Calculated properties

formula & symmetry & theory & electrical resistivity of a square nanowire 8 nm wide at room temperature (r2SCAN) [micro-ohm cm] \\
\hline
NiCuBe3Zn & R3m & r²SCAN & 20.8 \\
ScTiB2C & R3m & r²SCAN & 28.1 \\
tetragonal Li$_2$Al$_3$Sn & P4/mmm & r²SCAN & 10.7 \\
tetragonal NaPd$_3$H$_2$ & P4/mmm & r²SCAN & 22.6 \\
tetragonal YCoBN & P4/nmm & r²SCAN & 52.4 \\
rhombohedral LuScS$_2$ & R-3m & r²SCAN & 46.7 \\
hexagonal RbYHg$_4$ & P6/mmm & r²SCAN & 73.3 \\
SrPtBe & P213 & r²SCAN & 127.5 \\
Ir2P & Fm-3m & r²SCAN & 13.0 \\
CrB-type SrGe & - & r²SCAN & 40.6 \\
cubic MgIr$_2$Ga & Fm-3m & r²SCAN & 12.1 \\
tetragonal ZrZnAl$_2$ & P4/mmm & r²SCAN & 24.3 \\